DFT results

Calculations on MgIn2SnO6 (R3) with an optimally tuned hybrid (PBE-based) yield an optimally tuned αSR of 24.5 % and a second central moment of the Wannier function used in the tuning procedure of 1.22 Å². Calculations on CuPt-ordered GaAs0.5P0.5 (#160) with an optimally tuned hybrid (PBE-based) yield an optimally tuned αSR of 25.9 % and a second central moment of the Wannier function used in the tuning procedure of 3.50 Å². With an optimally tuned hybrid (PBE-based), we obtain for lanthanum borogermanate (#152) an optimally tuned αSR of 28.5 % and a second central moment of the Wannier function used in the tuning procedure of 1.07 Å². With an optimally tuned hybrid (PBE-based), we obtain for La3AgSiS7 (#173) an optimally tuned αSR of 29.8 % and a second central moment of the Wannier function used in the tuning procedure of 2.53 Å². Calculations on Ag3AsS4 (Pmn21) with an optimally tuned hybrid (PBE-based) yield an optimally tuned αSR of 24.7 % and a second central moment of the Wannier function used in the tuning procedure of 3.26 Å². Calculations on Ba2CdAs2 (#36) with an optimally tuned hybrid (PBE-based) yield an optimally tuned αSR of 25.2 % and a second central moment of the Wannier function used in the tuning procedure of 4.13 Å². With an optimally tuned hybrid (PBE-based), we obtain for Mg2CdO3 (P-3m1) an optimally tuned αSR of 32.7 % and a second central moment of the Wannier function used in the tuning procedure of 1.00 Å². Calculations on chalcopyrite CuGaTe2 (I-42d) with an optimally tuned hybrid (PBE-based) yield an optimally tuned αSR of 27.7 % and a second central moment of the Wannier function used in the tuning procedure of 7.45 Å². With an optimally tuned hybrid (PBE-based), we obtain for GaVO4 (I-4) an optimally tuned αSR of 23.5 % and a second central moment of the Wannier function used in the tuning procedure of 1.03 Å². With an optimally tuned hybrid (PBE-based), we obtain for Lu6In5SbO18 (#8) an optimally tuned αSR of 24.2 % and a second central moment of the Wannier function used in the tuning procedure of 8.68 Å². With an optimally tuned hybrid (PBE-based), we obtain for NaLi2Sb (#225) an optimally tuned αSR of 41.2 % and a second central moment of the Wannier function used in the tuning procedure of 3.43 Å². Calculations on zinc-blende magnesium telluride with an optimally tuned hybrid (PBE-based) yield an optimally tuned αSR of 42.0 % and a second central moment of the Wannier function used in the tuning procedure of 2.84 Å². Calculations on Cu2InBSe4 (I-4) with an optimally tuned hybrid (PBE-based) yield an optimally tuned αSR of 25.9 % and a second central moment of the Wannier function used in the tuning procedure of 4.67 Å². With an optimally tuned hybrid (PBE-based), we obtain for strontium uranate (#57) an optimally tuned αSR of 21.4 % and a second central moment of the Wannier function used in the tuning procedure of 1.21 Å². Calculations on CaHgO2 (#166) with an optimally tuned hybrid (PBE-based) yield an optimally tuned αSR of 24.7 % and a second central moment of the Wannier function used in the tuning procedure of 1.04 Å². With an optimally tuned hybrid (PBE-based), we obtain for CaSn3S4 (#8) an optimally tuned αSR of 22.1 % and a second central moment of the Wannier function used in the tuning procedure of 2.45 Å². With an optimally tuned hybrid (PBE-based), we obtain for zinc-blende CdTe (F-43m) an optimally tuned αSR of 31.8 % and a second central moment of the Wannier function used in the tuning procedure of 3.55 Å². Calculations on stannite Cu2ZnSiTe4 with an optimally tuned hybrid (PBE-based) yield an optimally tuned αSR of 30.7 % and a second central moment of the Wannier function used in the tuning procedure of 3.21 Å². Calculations on calcium metaniobate (#60) with an optimally tuned hybrid (PBE-based) yield an optimally tuned αSR of 23.8 % and a second central moment of the Wannier function used in the tuning procedure of 1.08 Å². Calculations on SrSnS3 (Pnma) with an optimally tuned hybrid (PBE-based) yield an optimally tuned αSR of 30.9 % and a second central moment of the Wannier function used in the tuning procedure of 2.22 Å². With an optimally tuned hybrid (PBE-based), we obtain for AgZnInTe3 (Cm) an optimally tuned αSR of 30.0 % and a second central moment of the Wannier function used in the tuning procedure of 3.24 Å². With an optimally tuned hybrid (PBE-based), we obtain for Na2Nb4O11 (Cc) an optimally tuned αSR of 22.7 % and a second central moment of the Wannier function used in the tuning procedure of 1.14 Å². Calculations on pyrite-type GeN2 with an optimally tuned hybrid (PBE-based) yield an optimally tuned αSR of 18.2 % and a second central moment of the Wannier function used in the tuning procedure of 1.92 Å². Calculations on Na2Zn3F8 (#12) with an optimally tuned hybrid (PBE-based) yield an optimally tuned αSR of 43.8 % and a second central moment of the Wannier function used in the tuning procedure of 0.57 Å². With an optimally tuned hybrid (PBE-based), we obtain for ZnAl2GeN4 (#31) an optimally tuned αSR of 25.1 % and a second central moment of the Wannier function used in the tuning procedure of 1.59 Å². With an optimally tuned hybrid (PBE-based), we obtain for silver gallium telluride (#122) an optimally tuned αSR of 30.3 % and a second central moment of the Wannier function used in the tuning procedure of 3.14 Å². Calculations on thortveitite-type yttrium disilicate with an optimally tuned hybrid (PBE-based) yield an optimally tuned αSR of 33.1 % and a second central moment of the Wannier function used in the tuning procedure of 0.95 Å². With an optimally tuned hybrid (PBE-based), we obtain for GeSb2S4 (#160) an optimally tuned αSR of 16.3 % and a second central moment of the Wannier function used in the tuning procedure of 3.30 Å². With an optimally tuned hybrid (PBE-based), we obtain for Cs2AgNbS4 (Fddd) an optimally tuned αSR of 26.5 % and a second central moment of the Wannier function used in the tuning procedure of 2.51 Å². Calculations on MgZn3Se4 (I-42m) with an optimally tuned hybrid (PBE-based) yield an optimally tuned αSR of 36.4 % and a second central moment of the Wannier function used in the tuning procedure of 2.72 Å². Calculations on Rb2SiTe5 (#140) with an optimally tuned hybrid (PBE-based) yield an optimally tuned αSR of 35.5 % and a second central moment of the Wannier function used in the tuning procedure of 2.83 Å². Calculations on alpha-BaZn2As2 (#62) with an optimally tuned hybrid (PBE-based) yield an optimally tuned αSR of 24.7 % and a second central moment of the Wannier function used in the tuning procedure of 4.05 Å².